Computed values

formula  case  method  result
ATS-type BPO4 at 400 K and 2 bar  SF6 alone  Ours   (PBE-D4)  intracrystalline diffusion barrier 0.309 RT
zeolitic GeO2 (IZA code LAU) under 1 bar at 220 K  Kr alone  VASP (PBE-TS)  intracrystalline diffusion barrier 12.5 RT; log10 of the zero-pressure isotherm slope (Henry constant) in mmol/(g bar) 2.13